DFT results

- La1 Ni1 P1 (I4_1md): GGA-PBE net magnetization 0.0 μB per atom
- Pt3O4F4 (C2/m): r2SCAN+D4 calculated E_g 0.2 eV
- S1 Sb2 Tl2 (R-3m): r2SCAN+rVV10 formation energy from the elements -0.2 eV per atom
- Be1 Th2 (I4/mcm): r²SCAN formation energy from the elements 0.1 eV per atom